1. Ge–Ge scission by HF in aqueous media (germanium modeled as the Ge(GeH3)(OH)2–GeH3 cluster), plus 6 explicit H2O, etchant conc. 1 M, proceeding directly with no adduct on a path other than the lowest found: r2SCAN-D4/SMD//B3LYP-D4 (remark: this method missed its lab check; ωB97M-V's barriers for Ge and SiGe are far above those from measured etch rates) Gibbs energy barrier at 25 °C (largest rise from the reactants or any minimum reached first) 121.0 kJ/mol
2. W2C in P-31m, Na migration by the vacancy mechanism, on W's site, paired with a vacancy of W: DFT-r2SCAN Bader charge of Na (in the lowest state) 0.79 e, magnetic moment of Na (in the lowest state) 0 μB, relaxation volume (in the lowest state) -3.0 Å³, shortest Na-C distance (in the lowest state) 2.26 Å, shortest Na-W distance (in the lowest state) 2.79 Å
3. cubic diamond (C), V_C–Sn_C complex, charge 0, spin 1, about D3d symmetry, nucleus: Sn with 6 C at 2.09 Å, part of the defect, 2.09 Å from the atom with the most spin: DFT-HSE06 (remark: the isotropic part lacks core polarization) isotropic ¹¹⁹Sn hyperfine coupling a 1105 MHz, axial ¹¹⁹Sn hyperfine coupling b (A∥ = a + 2b) -17.7 MHz
4. a-In-Zn-O (cation ratio In:Zn = 1:1), O atom (bonded to 4 Zn; 2.88 Å from the defect) at an O vacancy holding two H (charge 0; as two H on metals; the missing O was bonded to 3 In; nearest metals In at 1.9 Å, In at 2.3 Å, In at 2.4 Å, Zn at 3.2 Å and Zn at 3.3 Å): LAK on r2SCAN geometries (remark: such values missed their lab check; a learned potential made the glass; includes a lasting rearrangement of the glass) quadrupole coupling C_Q of ¹⁷O 2.78 MHz
5. gaseous Hf(SiH3)4, name: tetrakis(silyl)hafnium: binary-encounter-Bethe (BEB) theory on G0W0 levels//ωB97X-D3(BJ) (remark: not checked against measurements) peak total electron-impact ionization cross section 24.9 Å², electron energy at the peak of the ionization cross section 56 eV
6. amorphous InGaZnO_x (In/Ga/Zn molar ratio 1/3/2), O atom (bonded to 1 In, 1 Ga and 1 Zn; 2.62 Å from the defect) at an O vacancy (charge +2; the missing O was bonded to 1 In, 1 Ga and 2 Zn; nearest metals Ga at 1.9 Å, Zn at 2.3 Å, Zn at 2.3 Å, In at 2.8 Å and Zn at 3.4 Å): HSE06 on r2SCAN geometries (remark: such values missed their lab check; a learned potential made the glass) quadrupole coupling C_Q of ¹⁷O 5.41 MHz
7. wurtzite GaN, Mn_Ga–F_N complex, minimum-energy configuration at every charge state: DFT-HSE06 (remark: not checked against measurements) lowest principal value of the elastic dipole (positive if it expands the crystal) (charge +1, Fermi level at the valence band top) 8.7 eV, middle principal value of the elastic dipole (positive if it expands the crystal) (charge +1, Fermi level at the valence band top) 11.5 eV, highest principal value of the elastic dipole (positive if it expands the crystal) (charge +1, Fermi level at the valence band top) 12.2 eV
8. sphalerite ZnSe, H_i, charge -1, C2v symmetry, local vibrational mode: the 2nd highest of 3: DFT-r2SCAN (remark: the structure may be metastable in r2SCAN) isotope shift of the harmonic wavenumber (D in place of the defect's H) -316.7 cm-1, harmonic H/D wavenumber ratio (D in place of the defect's H) 1.406
9. surface reaction CH3OH(ads) + O(ads) → CH3O(ads) + OH(ads) on Ru(0001) bearing 9.8 preadsorbed O per nm², periodic surface cell of 1.02 square nanometres: harmonic transition-state theory on rev-vdW-DF2 (remark: this method missed its lab check on clean surfaces' barriers) log10 of the forward rate constant in s⁻¹ (200 °C, per site at unit coverages) 9.9, log10 of the forward rate constant in s⁻¹ (300 °C, per site at unit coverages) 10.4, log10 of the forward rate constant in s⁻¹ (400 °C, per site at unit coverages) 10.7, log10 of the backward rate constant in s⁻¹ (300 °C, per site at unit coverages) 11.9
10. a-In-Ga-O (cation ratio In:Ga = 2:1), In atom (bonded to 5 O at 2.11 to 2.28 Å), defect-free quenched configuration #4: LAK on r2SCAN geometries (remark: such values missed their lab check, which had only other elements; a learned potential made the glass) quadrupole coupling C_Q of ¹¹⁵In 201 MHz
11. monoclinic HfO2, Lu_Hf, charge +1, spin 1, about C1 symmetry, nucleus: O with 3 Hf at 2.04 to 2.17 Å, 2.72 Å from the atom with the most spin: r2SCAN on HSE06 geometries (remark: a lower, rearranged state exists; in a test radical the isotropic part was over 25% off the all-electron value) isotropic ¹⁷O hyperfine coupling a -8.45 MHz, axial ¹⁷O hyperfine coupling b (A∥ = a + 2b) -7.37 MHz
12. bilayer of a-Al2O3 on top of a-InGa3Zn2O8, interstitial O (charge +1; spin moment 1 μB; 2.2 Å into the amorphous Al2O3 from the interface; nearest its centre are O at 0.0 Å, O at 1.3 Å and Al at 2.0 Å) in a stack: PBEsol on HSE06 geometries (remark: atoms' shifts narrowly missed their lab check; one small model of the interface; includes a wider rearrangement of the stack) initial-state O 1s binding-energy shift caused by the defect (one atom 1.3 Å from the defect's centre) 3.85 eV, initial-state Al 2p binding-energy shift caused by the defect (one atom 2.0 Å from the defect's centre) 0.14 eV, initial-state O 1s binding-energy shift caused by the defect (one atom 2.5 Å from the defect's centre) -0.16 eV, initial-state O 1s binding-energy shift caused by the defect (one atom 2.6 Å from the defect's centre, the lower in value of 2 sorts there) -0.02 eV, initial-state O 1s binding-energy shift caused by the defect (one atom 2.6 Å from the defect's centre, the higher in value of 2 sorts there) 0.42 eV, initial-state Al 2p binding-energy shift caused by the defect (one atom 2.6 Å from the defect's centre) 0.55 eV
13. ferroelectric o-phase (Pca21) Hf0.5Zr0.5O2 (001) layer between two grounded Ti-terminated TiN (111) contacts, 8 cation planes thick, ordered alloy, rock-salt TiN strained to fit the film, abrupt single-domain model, polarization counted from cubic fluorite, with 1/2 O removed and 1/2 F added for each outermost cation at its top interface, polarized away from the top interface: r2SCAN+rVV10 (remark: not checked against measurements; the film became distorted at an interface; the reference film became distorted at an interface) shift of the top interface's electron barrier from the stoichiometric interface's 0.00 eV
14. Si(111) with a monolayer of H (one on each outermost Si atom), etch step (*Si)3SiCl + HF(g) → (*Si)2SiClF + *SiH (HF breaking the Si-Si back bond), lateral cell size: 1.15 nm²: r2SCAN+rVV10 (remark: not checked against measurements) adsorption energy before reaction (negative if bound) -0.23 eV
15. solid C9H27Ge3P (SMILES [CH3][Ge]([CH3])([CH3])[P]([Ge]([CH3])([CH3])[CH3])[Ge]([CH3])([CH3])[CH3]), molecular crystal, space group P21/c, 4 formula units per primitive cell, hypothetical packing copied from the Si analogue: rev-vdW-DF2 (remark: this method missed its lab check on differences between like compounds; probably too high, as the crystal has no thermal expansion or disorder) sublimation entropy at 298 K and 1 bar 209 J/(mol K)
16. MoSi2(10-11) surface reaction MoBr3* → MoBr2* + Br* (hexagonal crystal structure, Si-terminated slab): RPBE//rev-vdW-DF2 (remark: this method puts whole depositions too far uphill; the surface itself rearranges) reaction energy (each species adsorbed separately) -0.57 eV